[r²SCAN+U shifted to the HSE06 gap] F₁₄K₅Ti₃ (P4/mnc): refractive index in the long-wavelength limit = 1.46, optical dielectric constant = 2.14, 589 nm refractive index = 1.48, long-wavelength birefringence = 0.002, Δn at 589 nm = 0.016, Abbe number V_d = 22
[r²SCAN shifted to the HSE06 gap with spin–orbit coupling] Bi₂Ru₃Zr₂ (R3m): refractive index in the long-wavelength limit = 5.07, optical dielectric constant = 25.7, 589 nm refractive index = 4.61, long-wavelength birefringence = 0.107, Δn at 589 nm = 0.315, threshold energy for direct absorption of 1 per micrometer = 0.78 eV
[r²SCAN shifted to the HSE06 gap] Li2SrSnS4 (I-42m): refractive index in the long-wavelength limit = 2.17, optical dielectric constant = 4.72, 589 nm refractive index = 2.26, long-wavelength birefringence = 0.034, Δn at 589 nm = 0.042, Abbe number V_d = 18
[r²SCAN+rVV10 shifted to the HSE06 gap] Br₆CaOs (C2/m): refractive index in the long-wavelength limit = 2.04, optical dielectric constant = 4.16, 589 nm refractive index = 2.24, long-wavelength birefringence = 0.051, Δn at 589 nm = 0.136, threshold energy for direct absorption of 1 per micrometer = 2.04 eV
[r²SCAN shifted to the HSE06 gap with spin–orbit coupling] ordered Rb₀.₅Na₀.₅I (R3̄m): refractive index in the long-wavelength limit = 1.78, optical dielectric constant = 3.15, 589 nm refractive index = 1.82, long-wavelength birefringence = 0.008, Δn at 589 nm = 0.009, Abbe number V_d = 25
[r²SCAN shifted to the HSE06 gap] AcP₅ (P2₁/m): refractive index in the long-wavelength limit = 3.14, optical dielectric constant = 9.83, 589 nm refractive index = 3.59, long-wavelength birefringence = 0.280, Δn at 589 nm = 0.222, threshold energy for direct absorption of 1 per micrometer = 1.34 eV
[r²SCAN+rVV10 shifted to the HSE06 gap] Br₃SmY (C2/m): refractive index in the long-wavelength limit = 2.76, optical dielectric constant = 7.59, 589 nm refractive index = 2.39, long-wavelength birefringence = 0.284, Δn at 589 nm = 0.713, threshold energy for direct absorption of 1 per micrometer = 1.27 eV
[r²SCAN shifted to the HSE06 gap] CeO₄Rb₄ (P1̄): refractive index in the long-wavelength limit = 1.72, optical dielectric constant = 2.96, 589 nm refractive index = 1.77, long-wavelength birefringence = 0.022, Δn at 589 nm = 0.025, Abbe number V_d = 18
[r²SCAN shifted to the HSE06 gap] BaCaO₄Si (P2₁/m): refractive index in the long-wavelength limit = 1.72, optical dielectric constant = 2.97, 589 nm refractive index = 1.74, long-wavelength birefringence = 0.037, Δn at 589 nm = 0.039, Abbe number V_d = 56
[r²SCAN+rVV10 shifted to the HSE06 gap] C12H24INaO6 (R-3): refractive index in the long-wavelength limit = 1.61, optical dielectric constant = 2.59, 589 nm refractive index = 1.63, long-wavelength birefringence = 0.013, Δn at 589 nm = 0.011, Abbe number V_d = 44
[r²SCAN+rVV10 shifted to the HSE06 gap] BaBr₈PbSr₂ (Pmmm): refractive index in the long-wavelength limit = 1.93, optical dielectric constant = 3.71, 589 nm refractive index = 1.98, long-wavelength birefringence = 0.008, Δn at 589 nm = 0.010, Abbe number V_d = 23
[r²SCAN+rVV10 shifted to the HSE06 gap] GdRb₂Se₄Y (P3̄m1): refractive index in the long-wavelength limit = 2.27, optical dielectric constant = 5.15, 589 nm refractive index = 2.42, long-wavelength birefringence = 0.102, Δn at 589 nm = 0.143, Abbe number V_d = 11